Computed values

| compound | symmetry | case | method | remark | result |
|---|---|---|---|---|---|
| reaction RuCl2(CO)3(g) + O3(g) → Ru(s) + 3 CO2(g) + Cl2(g) | - | - | CCSD(T) with measured sublimation enthalpies | - | ΔH_rxn(298 K) -7.31 eV |
| AlF* → Al* + F* on Mo(321) | - | - | optB88-vdW//rev-vdW-DF2 | this method puts whole depositions too far uphill | ΔE_r (each adsorbed species calculated separately) -0.18 eV |
| gas-phase dissociative ionization e⁻ + ZnCl(StBu) → Zn(StBu)⁺ + Cl + 2 e⁻ | - | - | B2GP-PLYP-D3(BJ)//ωB97X-D3(BJ) | not checked against measurements | reaction threshold energy from thermochemistry at 0 K 11.94 eV |
| alpha-Al2O3 | R-3c | Sn on Al's site, charge +1, no free-carrier scattering, 1e20 defects/cm³ | r2SCAN + T-matrix and Boltzmann transport | this method missed its lab check on dopants that give free carriers; the defect's scattering is probably a little low | lattice thermal conductivity perpendicular to the c axis at 300 K 29.1 W m-1 K-1; c-axis lattice thermal conductivity κ_L at 300 K 29.8 W m-1 K-1 |
| amorphous gallium-zinc oxide (1:2 Ga:Zn) | - | Zn atom (bonded to 4 O; 3.97 Å from the defect) at an O vacancy holding one H (charge -1; as H on metal; the missing O was bonded to 4 Zn; nearest metals Zn at 1.6 Å, Zn at 1.8 Å, Zn at 1.9 Å, Zn at 2.1 Å and Zn at 2.9 Å) | HSE06 on r2SCAN geometries | such values missed their lab check; a learned potential made the glass; it may ionize in a larger cell; metals trap two of the electrons, and in HSE06 such forms are almost never as stable as charge +1 | C_Q(⁶⁷Zn) 22.9 MHz |
| gas-phase reaction InBr3(OH2) → InBr3 + H2O | - | - | PBE0-D3(BJ) | this method missed its lab check | BDE_298 68.2 kJ mol⁻¹; entropy change of the reaction at 298 K and 1 bar 122 J/(mol K) |
| elementary step *SiHI → *SiH + *I on tetragonal-phase MoSi2(110) with mixed Mo/Si termination | - | - | RPBE//rev-vdW-DF2 | not checked against measurements | ΔE_r (each adsorbed species calculated separately) -0.55 eV |
| gaseous InH(OMe) | - | name: hydrido(methoxo)indium | binary-encounter-Bethe (BEB) theory on Hartree-Fock orbitals with an ωB97M-V threshold | not checked against measurements | total electron-impact ionization cross section Q_ion(8 eV) 0.00613 Å²; total electron-impact ionization cross section Q_ion(10 eV) 0.296 Å²; total electron-impact ionization cross section Q_ion(12 eV) 0.687 Å²; total electron-impact ionization cross section Q_ion(15 eV) 1.64 Å²; total electron-impact ionization cross section Q_ion(20 eV) 3.43 Å²; total electron-impact ionization cross section Q_ion(30 eV) 5.93 Å² |
| paired Al_Hf and V_O at the 180° DW on (010) in o-HfO2 (Pca2_1) | - | Pbca-type wall reversing the tetragonal pattern but keeping polar-layer registry, q = +1 complex involving a 3-coordinate O site, at (0, 0, 0) and (0.25, -0.25, -0.25) in the paraelectric parent cell, one per 53 Å² of wall | r2SCAN+rVV10 | not checked against measurements; uncorrected for its images' field, which can attract the wall | domain-wall binding energy of the defect (positive = bound) -0.004 eV; unsigned energy difference of the defect between the two domains 0.742 eV |
| gas-phase reaction CuCl(OH2) → CuCl + H2O | - | - | a collision-limit estimate on PBE0-D3(BJ) | not checked against measurements | log10 of an upper bound on the high-pressure rate constant in s⁻¹ at 200 °C 4.1; log10 of an upper bound on the high-pressure rate constant in s⁻¹ at 300 °C 6.2; log10 of an upper bound on the high-pressure rate constant in s⁻¹ at 400 °C 7.7 |
| ZrCl4 adsorbed on a free sheet of graphene | - | coverage 0.77 per nm², intact | rev-vdW-DF2//r2SCAN+rVV10 | not checked against measurements | binding energy to the surface (negative if bound) -0.40 eV |
| reaction Cu(hfac)* → Cu* + hfac* on Cu(111) | - | hfac: hexafluoroacetylacetonate | optB88-vdW//rev-vdW-DF2 | this method puts whole depositions too far uphill | ΔE_r (each adsorbed species calculated separately) 0.59 eV |
| SrTiO3 perovskite | - | relaxed to zero stress, I4/mcm symmetry, referred to the pseudocubic cell with a ≤ b ≤ c | LDA | not checked against measurements | ⟨B–X–B⟩ angle (B = octahedral cation, X = bridging anion) 171.8 deg |
| low-density a-InGaZnO4 model with ρ = 5.53 g·cm⁻³ | - | Ga atom (bonded to 4 O at 1.77 to 1.92 Å), sample 2, generated by quenching, no defect introduced | r2SCAN with semicore states | such values missed their lab check; a learned potential made the glass | ⁷¹Ga NMR quadrupolar coupling parameter C_Q 22.9 MHz |
| amorphous indium-gallium oxide (3:1 In:Ga) | - | O atom (bonded to 4 In; 2.55 Å from the defect) at interstitial H (charge -1; as a hydroxyl; nearest metals In at 2.6 Å, Ga at 2.6 Å, In at 2.8 Å, In at 2.8 Å and In at 3.1 Å) | r²SCAN | not checked against measurements; a learned potential made the glass; it may ionize in a larger cell; metals trap two of the electrons, and in HSE06 such forms are almost never as stable as charge +1; includes a lasting rearrangement of the glass; without the cell's charged background, about 0.2 eV higher per unit of positive charge; with the core hole its sign may differ | initial-state O 1s binding energy relative to the average for oxygen in the defect-free film -0.45 eV; O 1s binding energy shift in the initial-state approximation, relative to the same atom without the defect 0.21 eV |
| Rh3Te4 (rhodium telluride) | C2/m, No. 12 | structure optimized with r2SCAN, axes chosen so that a > c > b | r2SCAN + Boltzmann transport with a constant mean free path | this method missed its lab check; a component's sign depends on the scattering that is assumed | ordinary Hall coefficient R_0 in the weak-field limit at 295 K, averaged over directions (negative for electron-like carriers) 3.87 ×10⁻¹⁰ m³/C |